First-principles data

According to r2SCAN, O on C's site at the Si core of the basal 90° Shockley partial in carborundum (P6_3mc, No. 186) (4H polytype, Burgers vector 1/3⟨1-100⟩, line along ⟨11-20⟩, glide plane (0001), core structure: glide set, with the double-period reconstruction, one defect per 12.3 Å of line) has a distance from O to its nearest atom (at the core, charge 0) of 1.7 Å, a Löwdin charge of O (at the core, charge 0) of -0.74 e, a distance of its best site from the core's centre (charge 0) of 1.0 Å and an excess Voronoi volume of its best site in the clean core (charge 0) of 2.7 %.
At the r2SCAN level, O on As's site at the Ga core of the 90° Shockley partial in GaAs (F-43m) (Burgers vector 1/6⟨112⟩, line along ⟨110⟩, glide plane (111), core structure: glide set, with the double-period reconstruction, one defect per 16.0 Å of line) shows a distance from O to its nearest atom (at the core, charge +1) of 1.95 Å, a Löwdin charge of O (at the core, charge +1) of -0.68 e, a distance of its best site from the core's centre (charge +1) of 1.0 Å and an excess Voronoi volume of its best site in the clean core (charge +1) of 2.0 %.
At the PBEsol level, interstitial O at the 1/2⟨110⟩ edge dislocation in Ir (Fm-3m) (Burgers vector 1/2⟨110⟩, line along ⟨112⟩, glide plane (111), one defect per 9.4 Å of line) shows a distance from O to its nearest atom (at the core) of 1.99 Å, a Löwdin charge of O (at the core) of -0.63 e, a distance of its best site from the core's centre of 3.4 Å and an excess Voronoi volume of its best site in the clean core of 5.7 %.
According to PBEsol, interstitial O at the 1/2⟨110⟩ edge dislocation in aluminium (Fm-3m, No. 225) (b = 1/2⟨110⟩, line direction ⟨112⟩, slip plane (111), defect spacing of 9.8 Å along the line) has a distance from O to its nearest atom (in the bulk) of 1.88 Å and a Löwdin charge of O (in the bulk) of -0.74 e.
At the r2SCAN level, interstitial O at the Frank partial of interstitial type in elemental silicon (Fd-3m, No. 227) (Burgers vector 1/3⟨111⟩, line along ⟨110⟩, fault plane (111), core structure: 5/7 ring, with every atom fourfold, one defect per 15.4 Å of line) shows a distance from O to its nearest atom (in the bulk, charge 0) of 1.61 Å, a Löwdin charge of O (in the bulk, charge 0) of -0.81 e and a relaxation volume (in the bulk, charge 0) of 12.3 Å³.
At the PBEsol level, interstitial O at the prismatic ⟨a⟩ edge dislocation in elemental ruthenium (P6_3/mmc, No. 194) (dislocation with 1/3⟨11-20⟩ Burgers vector on the (1-100) slip plane, line sense along [0001], supercell length 8.5 Å per defect along the line) shows a distance from O to its nearest atom (in the bulk) of 1.86 Å and a Löwdin charge of O (in the bulk) of -0.47 e.
According to r2SCAN, interstitial O at the P core of the Lomer edge dislocation in gallium monophosphide (F-43m, No. 216) (Burgers vector 1/2⟨110⟩, line along ⟨110⟩, glide plane (001), core structure: 5/7 ring, one defect per 15.4 Å of line) (remark: the crystal between the cell's cores is strongly sheared) has a distance from O to its nearest atom (in the bulk, charge 0) of 1.57 Å, a Löwdin charge of O (in the bulk, charge 0) of -0.74 e and a relaxation volume (in the bulk, charge 0) of 12.5 Å³.
According to PBEsol, interstitial O at the 1/2⟨111⟩ edge dislocation in wolfram (Im-3m, No. 229) (b = 1/2⟨111⟩, line direction ⟨112⟩, slip plane (110), defect spacing of 7.7 Å along the line) has a distance from O to its nearest atom (at the core) of 2.05 Å, a Löwdin charge of O (at the core) of -0.57 e, a distance of its best site from the core's centre of 1.9 Å and an excess Voronoi volume of its best site in the clean core of 9.0 %.